When Sr2ZnCdC4N8 (Amm2) is calculated with PBEsol, the E_f is -0.43 eV/atom.